{"compound": "tetragonal Ti-W compound TiW₃", "space_group": "P4/mmm", "method": "r2SCAN meta-GGA", "formation energy from the elements [eV per atom]": -0.02}